Simulation summary

With DFT (PBEsol), we obtain for CaNi3ZnAl (P2/m, No. 10) (-1% uniaxial strain along [100]) a mean atomic volume of 14 Å³/atom.

Calculations on Cd2Hg2SeTe3 (Pmm2) with DFT (PBEsol) yield a mean atomic volume of 33 Å³/atom.

Calculations on KSe8 (I4/mmm) with hybrid DFT (HSE06) yield a D(E) averaged from about 0.2 eV below to about 0.2 eV above EF of 0.458 states/eV per atom.

With optB88-vdW, we obtain for CaZrO3 (Cmcm, No. 63) a calculated band gap Eg of 2.9 eV.